| compound | space group | system | theory | result |
|---|---|---|---|---|
| rhombohedral Li8PbO6 | R-3 | under biaxial strain of -2% in the (11-20) plane | PBEsol | calculated band gap 2.7 eV |
| trigonal ordered AlP0.5As0.5 | P3m1 | +1.2% shear, axes [0001] and [1-100] | PBE | hole mass (harmonic mean over directions) 0.355 m_e |